Calculated properties

- rutile SnO2 in P42/mnm, defect pair of a niobium dopant on a tin site and a tin-site vacancy, charge -2, spin 1/2, about C1 symmetry, nucleus: Nb with 6 O at 1.80 to 2.17 Å, part of the defect, 5.02 Å from the atom with the most spin: r2SCAN on HSE06 geometries net spin on the atom (in its Voronoi cell) 0.000 electrons